TlVMoCl₆ (space group P3m1) by r2SCAN+U => magnetic moment per atom 0.00 μB per atom
Rb₂AgAuCl₄ (space group Fmmm) by r2SCAN+rVV10 => mass density 4.48 g/cm3, E_compound − E_competing phases 46 meV atom⁻¹, cohesive energy (E_coh) 3.12 eV atom⁻¹
RbMn₄AsSe₃ (space group Amm2) by r2SCAN+rVV10 => volume 27.4 Å3/atom
RaAl₂Te₄ (space group Fddd) by r2SCAN+rVV10 => calculated minimum vertical gap between the valence and conduction bands 2.06 eV
AcNi₂Al₅ (space group Immm) by r2SCAN => G-modulus 67 GPa, Young modulus 163 GPa
LuZn₄ (space group I4/mmm) by r2SCAN => calculated electronic band gap 0.00 eV
CaMn₄Zn₄Ge₄ (space group Imm2) by r2SCAN => volume 16.1 Å3/atom
LaBr (space group Pm-3m) by PBE => volume 27.3 Å3/atom
LiTaN₂ (space group P3̄m1) by r2SCAN => volume 11.4 Å3/atom
Li₇VN₄ (space group P4̄3m) by r2SCAN => mass density 2.36 g/cm3, E_compound − E_competing phases 54 meV atom⁻¹, cohesive energy (E_coh) 3.77 eV atom⁻¹; vs observed: Li7VN4 (fluorite superstructure, P-43n): density 2.33 g/cm³ (X-ray diffraction)
Ba2CuPdO4 (space group P21/m) by r2SCAN => maximum on-site magnetic moment 0.48 Bohr magnetons, Js 0.00 T, magnetic energy difference ΔE = E_other − EFM (lowest-energy other order) -72 meV per magnetic atom
Tl₃MoCl₅ (space group Pc) by r2SCAN+U+rVV10 => maximum on-site magnetic moment 2.75 Bohr magnetons, Js 0.00 T, magnetic energy difference ΔE = E_other − EFM (lowest-energy other order) -24 meV per magnetic atom
BeF₂ (space group P6̄2c) by r2SCAN+rVV10 => enthalpy of formation -3.50 eV atom⁻¹; vs observed: BeF2 (phase not stated): formation enthalpy -1026.8 kJ/mol (298 K)
Ba₂ReTcO₆ (space group Fm3̄m) by r2SCAN => mass density 8.27 g/cm3, E_compound − E_competing phases 14 meV atom⁻¹, cohesive energy (E_coh) 5.86 eV atom⁻¹
U₂Mn (space group P6/mmm) by r2SCAN => calculated electronic band gap 0.00 eV
Rb2Lu3SbS4 (space group R-3m) by r2SCAN => enthalpy of formation -1.90 eV atom⁻¹